Computed values

NbZr₃O₈ (space group I4/mmm); r2SCAN; ρ 6.331 g cm⁻³; average distance from each atom to its closest neighbor 2.179 Å; lattice constant a 5.063 Å; unit cell dimension c 10.12 Å; avg. NN distance at the Nb site (8 neighbors) 2.173 Å
NbPtS₄ (space group P2/m), on the lattice of NbPtSe4; r²SCAN+D3(BJ); average distance from each atom to its closest neighbor 2.445 Å; avg. NN distance at the S site (3 neighbors) 2.470 Å
CaPbZr₂O₆ (space group I4̄2m); revTPSS; directionally averaged hole effective mass (harmonic mean) 1.249 m_e
V₃Ga (space group P6₃/mmc); SevenNet-0 (machine-learned potential); ΔHf -0.1 eV atom⁻¹
BaSr₂Ti₃O₉ (space group P3̄m1), -1% biaxial strain in the (0001) plane; rigid-ion Morse (force field); strain energy Es 2.988 meV atom⁻¹; average of the two in-plane principal stresses (tension taken as positive) -3.951 GPa
ordered PbHf₀.₅Ti₀.₅O₃ (space group Fm3̄m), -0.75% biaxial strain in the (001) plane; PBEsol; atomic volume 13 Å³/atom
SrAl2SnO6 (space group R32); SevenNet-0 (machine-learned potential); atomic volume 11 Å³/atom
CsCeO₂ (space group P4/mmm), +2% uniaxial strain along [001]; r2SCAN; computed band gap 0.0 eV
LiInTe₂ (space group R3m); PBE; compression modulus 21 GPa
Cu₂HgTiS₄ (space group I4̄2m); PBEsol; atomic volume 20 Å³/atom
K₃TeF (space group Pm3̄m), +2.4% biaxial strain in the (001) plane; PBE+D3(BJ); directionally averaged hole effective mass (harmonic mean) 0.674 m_e; strain energy Es 5.246 meV atom⁻¹; average of the two in-plane principal stresses (tension taken as positive) 1.142 GPa
TiCoSi (space group P6̄2m), +1% biaxial strain in the (0001) plane; r2SCAN; atomic volume 13 Å³/atom